Computed values

amorphous SiO2 with 1.4 free OH per nm², ligand transfer O* + WOF4 → O-WOF3* + F*, which hands F to a top Si atom (originally bonded to 4 O), 1.45 nm² cell by transition-state theory on RPBE//r²SCAN+rVV10 (remark: not checked against measurements; a higher saddle may lie on the way; one patch of a glass that a learned potential made; the site is in a strained three-membered ring; the surface is metastable, as it has a lower form) → log10 of the rate per empty site in s⁻¹ for gas-phase reactant at 1 Torr crossing the barrier at 150 °C -10.0, log10 of the rate per empty site in s⁻¹ for gas-phase reactant at 1 Torr crossing the barrier at 250 °C -8.0, log10 of the rate per empty site in s⁻¹ for gas-phase reactant at 1 Torr crossing the barrier at 350 °C -6.6